formula	case	method	remark	result
Si(100)-(2×1), with one NH2 and one H on each dimer, and every NH2 on the same side of the row	band of the bend of NH bonded to Hf and Si (the higher in wavenumber of 2 such; one mode per cell) at the reacting site after the step N-H* + HfCl4 → N-HfCl3* + HCl, 1.2 nm² cell	r²SCAN+rVV10	the product may have lower forms	harm. freq. 989 cm-1
α-cristobalite SiO2(101) surface with 4.9 single silanol groups per nm²	band of the O-H stretch of hydrogen-bonded OH bonded to Si (the lower in wavenumber of 2 such; one mode per cell) at the reacting site after the step O-H* + SiPh(OMe)3 → O-SiPh(OMe)2* + MeOH, cell area 1.6 nm²	r²SCAN+rVV10	such values missed their lab check in r2SCAN+rVV10; the product may have lower forms	harm. freq. 3364 cm-1; harmonic band position after H → D exchange 2456 cm-1